Computed values

Q: What does r2SCAN meta-GGA give for an O atom (bonded to 2 In and 1 Zn; 2.89 Å from the defect) at an O vacancy with one H 2.7 Å away (charge -1; as H on metal; the missing O was bonded to 1 In, 1 Ga and 1 Zn; the metals nearest to the vacant site are Ga at 1.6 Å, Zn at 1.7 Å, In at 2.3 Å, Zn at 3.2 Å and Zn at 3.7 Å) in amorphous phase of In-Ga-Zn-O with 5:1:6 cation stoichiometry (remark: such values missed their lab check; a learned potential made the glass; it may ionize in a larger cell; metals trap two of the electrons, and in HSE06 such forms are almost never as stable as charge +1)?
A: The NQCC C_Q for ¹⁷O is 4.88 MHz and the electric-field-gradient (EFG) asymmetry η is 0.48.

Q: What does LAK on r²SCAN geometries give for an O atom (bonded to 3 In and 1 Zn at 2.01 to 2.31 Å) in In-Zn-O in the amorphous phase (In:Zn at. ratio 5:1) (quenched, defect-free, sample ID 3) (remark: such values missed their lab check; a learned potential made the glass)?
A: The NQCC C_Q for ¹⁷O is -1.73 MHz.